Simulation summary

crystal, space group, system, theory, remark, result
gas-phase reaction Co(MeCp)(chd) → Co(chd) + MeCp, -, "chd: 1,3-cyclohexadiene", a collision-limit estimate on ωB97M-V//PBE0-D3(BJ), "not checked against measurements; unsure, as CCSD(T) disagrees; a ground state's spin is unsure", log10 of an upper bound on the high-pressure rate constant in s⁻¹ (200 °C) -23.3; log10 of an upper bound on the high-pressure rate constant in s⁻¹ (300 °C) -15.4; log10 of an upper bound on the high-pressure rate constant in s⁻¹ (400 °C) -10.0
Si2CN4, "Aea2, orthorhombic", "interstitial fluorine, atoms exchanged with reservoirs of the pure elements", DFT-HSE06, a lower state may be missing; the guest may have taken a host atom's site; not checked against measurements, formation energy with Fermi level at valence band top (charge 0) -0.66 eV
polar dissociation of an isolated B(NCO)3 molecule to B(NCO)2⁺ and NCO⁻ by electron impact, -, -, B2GP-PLYP-D3(BJ)//ωB97X-D3(BJ), not checked against measurements, thermochemical threshold energy at 0 K 8.70 eV
3C-GaP, -, "interstitial silicon, in the q = +2 charge state", DFT-PBEsol, "from a small supercell, whose images affect the defect strongly", on-site force constant of Si (in any direction) 8.5 eV/Å²
α-cristobalite SiO2(101) surface with 4.9 Si-CH3 groups per nm², -, "C atom (in CO2; bonded to 2 O, and to C of the surface) of reacted CO2 (turned into C2H3O2 (with CH3 from the slab, on Si)), adsorbed at an areal density of 0.61/nm²", PBEsol ΔSCF on r2SCAN+rVV10 geometries, "not checked against measurements; other products may be lower; less sure, as electrons probably drifted into a level that the hole pulls down", core-level C 1s binding-energy shift (relative to C bonded to 2 O in gaseous CO2) -3.47 eV
the gas-phase ligand exchange TaF5 + Al(CH3)3 → Ta(CH3)F4 + Al(CH3)2F, -, -, PW6B95-D3(BJ)//ωB97X-D3(BJ), not checked against measurements, reaction enthalpy at 298 K -38.7 kJ/mol
"RuSi(110) (CsCl prototype, Ru/Si termination) with Ni on one Si site 2.1 Å deep", -, -, BEEF-vdW on rescaled rev-vdW-DF2 geometries, the same calculation in rev-vdW-DF2 missed its lab check on pure metals, "substitution energy (Ni taken from ferromagnetic solid Ni, Si returned to solid Si) 1.33 eV; segregation energy (from the like site 4.2 Å deep, negative if this site is favored) -0.01 eV"
Mo3Al, "Pm-3n, cubic", "anti-site disordering, long-range atomic order 0.75, ordered limit 1, random limit 0", DFT-PBEsol, -, density 8.74 g/cm³; volume change from the perfect crystal with as many sites (uncertain by 0.5 points or more) 1.1 %
amorphous InGaZnO_x (In/Ga/Zn molar ratio 4/1/1), -, "O atom (bonded to 3 In and 1 Ga; 2.73 Å from the defect) at an O vacancy (charge 0; the missing O was bonded to 3 In and 1 Ga; nearest metals Ga at 1.5 Å, In at 1.8 Å, In at 2.3 Å, In at 2.8 Å and In at 3.8 Å)", HSE06 on r2SCAN geometries, "such values missed their lab check; a learned potential made the glass; the sign means little, as η is near 1", quadrupole coupling C_Q of ¹⁷O 3.17 MHz
w-Al0.83Sc0.17N:Ga with Ga at 16.7% of cation sites, -, "cell and ions relaxed to zero stress, one Al32Sc8Ga8N48 SQS cell, single ferroelectric domain", DFT-r2SCAN, the same calculation in r2SCAN+rVV10 missed its lab check, "piezoelectric constant d33 8.4 pm/V; piezoelectric constant d31 -3.4 pm/V; piezoelectric constant d15 -2.7 pm/V; piezoelectric constant d33,f of a clamped film (along c) 5.70 pm/V"
clean W(110) surface, -, "reaction Al(iBu)3 → Al(iBu)2* + iBu* (Al(iBu)3 = triisobutylaluminium), 1.48 nm² surface unit cell, gas-phase pressure of 10 Pa", transition-state theory on r2SCAN+rVV10, this method missed its lab check on sticking probabilities, Arrhenius activation energy of the reaction from the adsorbed state (250 °C) 0.09 eV; log10 of the prefactor of the reaction from the adsorbed state in s⁻¹ (250 °C) 13.5; log10 of the rate constant of the reaction from the adsorbed state in s⁻¹ (250 °C) 12.7; log10 of the reverse rate constant in s⁻¹ (250 °C) 4.8; log10 of the reaction probability per collision (250 °C) 0.0
Cu(111): cyclo[C(O)CH2CH2CHCHCH2CH2CH]* → cyclo[C(O)CH2CHCHCHCH2CH2CH]* + H*, -, -, harmonic transition-state theory on RPBE//rev-vdW-DF2, -, "log10 of the forward rate constant in s⁻¹ (200 °C) -2.0; log10 of the forward rate constant in s⁻¹ (300 °C) 0.5; log10 of the forward rate constant in s⁻¹ (400 °C) 2.3; log10 of the backward rate constant in s⁻¹ (300 °C, per site at unit coverages) 7.1"
CH4 on the (0001) surface of ruthenium, -, -, rev-vdW-DF2, -, zero-point energy change on adsorption 0.01 eV; net Bader charge on the adsorbate -0.02 e; work function change on adsorption (one adsorbate per 1.02 nm²) -0.15 eV; highest harmonic wavenumber of the adsorbate 3054 cm-1
reaction Mo((CH3)3CN)* + O* → Mo(CH3C(CH2)(CH3)N)* + OH* on Mo(111), -, -, r2SCAN+rVV10//rev-vdW-DF2, the same calculation in rev-vdW-DF2 missed its lab check, activation barrier from the separately adsorbed reactants 1.16 eV
melt-quenched amorphous InGaZnO4 (quench rate 3 K/ps), -, "O atom (bonded to 2 In and 1 Zn at 1.89 to 2.06 Å) (the higher in coupling of 2 such), no defects, quench #3", r2SCAN with semicore states, such values missed their lab check; a learned potential made the glass, quadrupole coupling C_Q of ¹⁷O 5.59 MHz
clean Pt(111) surface, -, "one impact of a neutral 6.8 eV Xe atom, at peak projectile force in an impact at 45° to the surface normal on a slab at 0 K, incoming line at perpendicular distances of 1.37 and 0.74 Å from two uppermost Pt atoms", r2SCAN molecular dynamics, "one trajectory, not a mean", "force on the projectile 11.6 eV/Å; distance from the projectile to the nearest Pt atom 2.16 Å; depth of the projectile (below the host's highest atom, negative above it) -2.03 Å; kinetic energy of the projectile 3.69 eV"